First-principles data

Bi at the Cu(111)/α-Al2O3(0001) coincidence interface with Al-terminated α-Al2O3, one solute atom per 0.72 nm², matched at 13:4 surface cells, rotated by 13.9°, Al2O3 strained by -4.2% and -4.2%
functional: RPBE
remark: the same calculation in r2SCAN missed its lab check; an idealized interface, with no sites tried inside the Al2O3; the cell's two interfaces act on each other across the thin layer; the fracture surfaces are metastable
Rice-Wang strengthening energy per solute atom (positive = strengthening, negative = embrittling), solute remaining on the Cu surface: -1.46 eV

S at the Σ7 (321)[-111] symmetric tilt grain boundary in fcc Rh, one solute atom per 0.81 nm²
functional: r2SCAN
remark: only its sign was checked against measurements; a lower, rearranged form isn't counted; the host has moments that may be an artifact
Rice-Wang embrittlement energy per solute atom, signed negative for embrittlers and positive for cohesion enhancers, solute at its lowest-energy site on either fracture surface: -1.97 eV
W_sep(segregated) − W_sep(clean), solute at the lowest-energy site on either fracture surface: -0.39 J m⁻²

Ti at the coincidence interface of Mo(001) with TiN(001), one solute atom per 0.79 nm², matched at 8:9 surface cells, rotated by 45°, TiN strained by -0.7% and -0.7%
functional: RPBE
remark: the same calculation in r2SCAN missed its lab check; an idealized interface, with no sites tried inside the TiN
Rice-Wang ΔW_sep per solute, solute retained on the cleaved TiN surface (< 0 embrittling): 3.50 eV

Sb replacing Si at the (111) twin boundary in NiSi with the MnP structure, one solute atom per 1.14 nm²
functional: RPBE
remark: not checked against measurements; the cut leaves faces that lie above the crystal's plain ones
Rice-Wang embrittlement energy per solute atom, signed negative for embrittlers and positive for cohesion enhancers, solute at its lowest-energy site on either fracture surface: -1.73 eV

Al segregant at the Ti-terminated Cu(111)/TiN(111) coincidence interface, one solute atom per 0.66 nm², matched at 4:3 surface cells, rotated by 30°, TiN strained by -2.4% and -2.4%
functional: RPBE
remark: the same calculation in r2SCAN missed its lab check; an idealized interface, with no sites tried inside the TiN; the conductor would break within itself first
Rice-Wang ΔW_sep per solute, solute retained on the cleaved TiN surface (< 0 embrittling): 0.93 eV

In solute atom at the Σ9 (114) symmetric tilt grain boundary about the [1-10] axis in body-centred cubic Mo, one solute atom per 0.84 nm²
functional: RPBE
remark: only its sign in r2SCAN was checked against measurements
free-surface minus interface segregation energy per solute atom (Rice-Wang, negative = embrittling), with the solute at its as-cleaved surface site: -1.02 eV

carbon at the Σ5 (310)[001] symmetric tilt grain boundary in bcc niobium, one solute atom per 0.86 nm²
functional: PBEsol
remark: only its sign in r2SCAN was checked against measurements; the two sides sheared, so it depends on the coverage
Rice-Wang embrittlement energy per solute atom, signed negative for embrittlers and positive for cohesion enhancers, solute at its lowest-energy site on either fracture surface: 0.96 eV

Cu substituting for Sc at the Σ11 (113)[1-10] symmetric tilt grain boundary in L12 Al3Sc, one solute atom per 1.11 nm²
functional: PBEsol
remark: not checked against measurements
Rice-Wang embrittlement energy per solute atom, signed negative for embrittlers and positive for cohesion enhancers, solute at its lowest-energy site on either fracture surface: -0.26 eV

O interstitial solute at the Sigma 3 (111) symmetric tilt grain boundary with [1-10] tilt axis in CsCl-type RhAl, one solute atom per 0.61 nm²
functional: RPBE
remark: not checked against measurements; the fracture surfaces are metastable
free-surface minus interface segregation energy per solute atom (Rice-Wang, negative = embrittling), with the solute at its as-cleaved surface site: -1.69 eV

nitrogen at the coherent interface between copper (111) and bilayer hexagonal BN, one solute atom per 0.66 nm², matched at 1:1 surface cells, rotated by 0°, BN strained by 0.7% and 0.7%
functional: r²SCAN+rVV10
remark: the same calculation in r2SCAN missed its lab check; an idealized interface, with no sites tried inside the BN
Rice-Wang strengthening energy per solute atom (positive = strengthening, negative = embrittling), solute remaining on the Cu surface: 0.12 eV
ΔW_sep per unit area, solute staying with the Cu slab on separation: 0.03 J m⁻²

Pt at the (10-12)[1-210] symmetric tilt grain boundary in hcp Ru, one solute atom per 0.69 nm²
functional: r2SCAN
remark: only its sign was checked against measurements
free-surface minus interface segregation energy per solute atom (Rice-Wang, negative = embrittling), with the solute at its as-cleaved surface site: -0.25 eV
segregation-induced change in ideal work of fracture per unit area, solute staying at its as-cleaved site: -0.06 J m⁻²

interstitial B at the (131) twin boundary in C54 TiSi2, one solute atom per 0.73 nm², with a the shortest axis and c the longest
functional: PBEsol
remark: not checked against measurements
Rice-Wang embrittlement energy per solute atom, signed negative for embrittlers and positive for cohesion enhancers, solute at its lowest-energy site on either fracture surface: -0.42 eV

O at the coincidence interface of Cu(111) with two sheets of graphene, one solute atom per 0.66 nm², matched at 12:13 surface cells, rotated by 16.1°, graphene strained by -1.5% and -1.5%
functional: rev-vdW-DF2
remark: the same calculation in r2SCAN missed its lab check; an idealized interface, with no sites tried inside the graphene
strengthening/embrittling energy per solute atom in the Rice-Wang model (solute on the cleaved graphene face, embrittling when negative): 2.62 eV

interstitial F at the coincidence interface of Al-terminated θ-CuAl2(001) with two sheets of graphene, one solute atom per 1.08 nm², matched at 3:20 surface cells, rotated by 15°, graphene strained by 3.5% and -0.4%
functional: rev-vdW-DF2
remark: the same calculation in r2SCAN missed its lab check; an idealized interface, with no sites tried inside the graphene
strengthening/embrittling energy per solute atom in the Rice-Wang model (solute on the cleaved graphene face, embrittling when negative): 3.29 eV

S at the coincidence interface of Cu(111) with bcc Ta(110), one solute atom per 0.78 nm², matched at 14:10 surface cells, rotated by 10.2°, Ta strained by 3.1% and -2.7%
functional: PBEsol
remark: the same calculation in r2SCAN missed its lab check; an idealized interface, with no sites tried inside the Ta; the conductor would break within itself first
Rice-Wang strengthening energy per solute atom (positive = strengthening, negative = embrittling), solute remaining on the Cu surface: -0.46 eV

Cu_Co substitution at the CSL Σ5 (310)[001] symmetric tilt boundary in CaF2-structured CoSi2, one solute atom per 0.89 nm²
functional: r2SCAN
remark: not checked against measurements; the host has moments that may be an artifact; the fracture surfaces are metastable
free-surface minus interface segregation energy per solute atom (Rice-Wang, negative = embrittling), with the solute at its as-cleaved surface site: -0.35 eV
segregation-induced change in ideal work of fracture per unit area, solute staying at its as-cleaved site: -0.06 J m⁻²
solute segregation energy to the free surface of CoSi2, substitutional bulk reference, no migration to another surface site after cleavage (negative favours segregation): -1.12 eV

H segregated to the coincidence interface between Mo(110) and body-centered cubic Ta(110), one solute atom per 0.63 nm², matched at 9:8 surface cells, rotated by 19.5°, Ta strained by 1.1% and 1.1%
functional: PBEsol
remark: the same calculation in r2SCAN missed its lab check; an idealized interface, with no sites tried inside the Ta; an atom of the conductor has entered the other material
Rice-Wang strengthening energy per solute atom (positive = strengthening, negative = embrittling), solute remaining on the Ta surface: -0.95 eV

S substituting for Co at the coincidence interface of Si-terminated CoSi2(111) with bcc Ta(110), one solute atom per 1.22 nm², matched at 5:8 surface cells, rotated by 24.7°, Ta strained by 0.5% and -1.5%
functional: r2SCAN
remark: this method missed its lab check; an idealized interface, with no sites tried inside the Ta; the conductor would break within itself first
Rice-Wang ΔW_sep per solute, solute retained on the cleaved CoSi2 surface (< 0 embrittling): -2.03 eV
change in work of separation per unit area, solute on the CoSi2 fracture surface: -0.27 J m⁻²

Sn at the Cu(111)/Al-terminated wurtzite AlN(0001) coincidence interface, one solute atom per 0.72 nm², matched at 13:9 surface cells, rotated by 13.9°, AlN strained by -2.2% and -2.2%
functional: RPBE
remark: the same calculation in r2SCAN missed its lab check; an idealized interface, with no sites tried inside the AlN; the conductor would break within itself first
Rice-Wang strengthening energy per solute atom (positive = strengthening, negative = embrittling), solute remaining on the Cu surface: -0.82 eV

C segregant at the coincidence interface between Cu(111) and β-Si3N4(0001), one solute atom per 0.50 nm², matched at 9:1 surface cells, rotated by 0°, Si3N4 strained by -0.3% and -0.3%
functional: PBEsol
remark: the same calculation in r2SCAN missed its lab check; an idealized interface, with no sites tried inside the Si3N4; the conductor would break within itself first; the fracture surfaces are metastable
Rice-Wang strengthening energy per solute atom (positive = strengthening, negative = embrittling), solute remaining on the Cu surface: 0.39 eV

Ru_Al at the Σ5 (310)[001] STGB of CsCl-type NiAl, one solute atom per 0.78 nm²
functional: RPBE
remark: not checked against measurements
free-surface minus interface segregation energy per solute atom (Rice-Wang, negative = embrittling), with the solute at its as-cleaved surface site: 0.58 eV

Al-site P at the symmetric tilt grain boundary with (101) boundary plane and [010] tilt axis in θ-CuAl2, one solute atom per 0.92 nm²
functional: RPBE
remark: not checked against measurements; a lower structure of the clean boundary exists
Rice-Wang embrittlement energy per solute atom, signed negative for embrittlers and positive for cohesion enhancers, solute at its lowest-energy site on either fracture surface: -0.66 eV

fcc Cu Σ11 (113)[1-10] symmetric tilt grain boundary containing N solute, one solute atom per 0.85 nm²
functional: RPBE
remark: only its sign in r2SCAN was checked against measurements
Rice-Wang embrittlement energy per solute atom, signed negative for embrittlers and positive for cohesion enhancers, solute at its lowest-energy site on either fracture surface: -0.59 eV

P at the coincidence interface of Ir(111) with β-Si3N4(0001), one solute atom per 1.60 nm², matched at 25:3 surface cells, rotated by 30°, Si3N4 strained by 3.2% and 3.2%
functional: PBEsol
remark: the same calculation in r2SCAN missed its lab check; an idealized interface, with no sites tried inside the Si3N4; includes a transfer of charge that parted faces wouldn't have
Rice-Wang ΔW_sep per solute, solute retained on the cleaved Si3N4 surface (< 0 embrittling): 1.37 eV

Ti impurity in the Σ5 (001) twist GB of fcc Ir, one solute atom per 0.74 nm²
functional: PBEsol
remark: only its sign in r2SCAN was checked against measurements
Rice-Wang embrittlement energy per solute atom, signed negative for embrittlers and positive for cohesion enhancers, solute at its lowest-energy site on either fracture surface: -0.11 eV

Cl at the coincidence interface of Cu(111) with Si-terminated 3C-SiC(111), one solute atom per 0.72 nm², matched at 13:9 surface cells, rotated by 13.9°, SiC strained by -1.4% and -1.4%
functional: RPBE
remark: the same calculation in r2SCAN missed its lab check; an idealized interface, with no sites tried inside the SiC; the conductor would break within itself first; includes a transfer of charge that parted faces wouldn't have
Rice-Wang ΔW_sep per solute, solute retained on the cleaved SiC surface (< 0 embrittling): -3.33 eV

B at the coincidence interface of Mo(110) with Ta-terminated WC-type TaN(0001), one solute atom per 1.05 nm², matched at 15:14 surface cells, rotated by 0.4°, TaN strained by 1.4% and -0.7%
functional: RPBE
remark: the same calculation in r2SCAN missed its lab check; an idealized interface, with no sites tried inside the TaN
Rice-Wang ΔW_sep per solute, solute retained on the cleaved TaN surface (< 0 embrittling): 0.19 eV

O segregant at the N-terminated Rh(111)/WC-type TaN(0001) coincidence interface, one solute atom per 1.00 nm², matched at 16:13 surface cells, rotated by 13.9°, TaN strained by 1.5% and 1.5%
functional: RPBE
remark: the same calculation in r2SCAN missed its lab check; an idealized interface, with no sites tried inside the TaN; the fracture surfaces are metastable
Rice-Wang ΔW_sep per solute, solute retained on the cleaved TaN surface (< 0 embrittling): -3.50 eV

Si substituting for Ru at the coincidence interface of RuAl(110) with Si-terminated 3C-SiC(111), one solute atom per 1.64 nm², matched at 13:20 surface cells, rotated by 16.1°, SiC strained by 0.8% and -1.3%
functional: r2SCAN
remark: this method missed its lab check; an idealized interface, with no sites tried inside the SiC; the host has moments that may be an artifact; includes a transfer of charge that parted faces wouldn't have
Rice-Wang ΔW_sep per solute, solute retained on the cleaved SiC surface (< 0 embrittling): 0.12 eV
change in work of separation per unit area, solute on the SiC fracture surface: 0.01 J m⁻²

Mn at the coincidence-site-lattice (CSL) interface of Cu(111) and trigonal Ta2N(0001) with Ta termination, one solute atom per 0.72 nm², matched at 13:9 surface cells, rotated by 13.9°, Ta2N strained by -1.2% and -1.2%
functional: PBEsol
remark: the same calculation in r2SCAN missed its lab check; an idealized interface, with no sites tried inside the Ta2N; the conductor would break within itself first
Rice-Wang ΔW_sep per solute, solute retained on the cleaved Ta2N surface (< 0 embrittling): 0.45 eV

Cl at the coincidence heterointerface of Ir(111) on Si-terminated 3C-SiC(111), one solute atom per 0.77 nm², matched at 4:3 surface cells, rotated by 30°, SiC strained by 1.9% and 1.9%
functional: r2SCAN
remark: this method missed its lab check; an idealized interface, with no sites tried inside the SiC; the conductor would break within itself first
Rice-Wang strengthening energy per solute atom (positive = strengthening, negative = embrittling), solute remaining on the Ir surface: -4.28 eV
ΔW_sep per unit area, solute staying with the Ir slab on separation: -0.89 J m⁻²

As-for-Si substitution at the CSL interface of tetragonal WSi2(110) and WC-type TaN(0001) (Ta-terminated), one solute atom per 0.71 nm², matched at 4:9 surface cells, rotated by 0.2°, TaN strained by 3.1% and 2.3%
functional: RPBE
remark: the same calculation in r2SCAN missed its lab check; an idealized interface, with no sites tried inside the TaN; the conductor would break within itself first
Rice-Wang ΔW_sep per solute, solute retained on the cleaved WSi2 surface (< 0 embrittling): -0.94 eV